DFT results

According to rev-vdW-DF2, Cl adatom on Si-terminated IrSi(011) (b < a < c setting) with 8.9 Cl nm⁻² preadsorbed (1.57 nm² of surface per periodic cell) has a nearest-neighbour Cl_ads–Si_surf distance of 2.07 Å. At the rev-vdW-DF2 level, atomic Cl adsorbed on Si-terminated MnP-type RhSi(011) (axes b < a < c) precovered with 7.6 Cl per nm² (1.58 nm² of surface per periodic cell) shows a nearest-neighbour Cl_ads–Si_surf distance of 2.07 Å.